crystal & symmetry & system & theory & result \\
\hline
Sr$_{8}$Te$_{3}$SeH$_{8}$ & #12 & - & hybrid DFT (HSE06) & mixing energy relative to Sr$_{2}$TeH$_{2}$ and Sr$_{2}$SeH$_{2}$ in the I4/mmm structure 6.039 meV atom⁻¹ \\
Pd$_{7}$B$_{3}$ & #186 & neutral boron monovacancy (V$_{\mathrm{B}}$), 40-atom supercell & DFT (r2SCAN) & average displacement of first-nearest-neighbor atoms away from the defect site 0.017 Å; max. displacement of host atoms 0.093 Å \\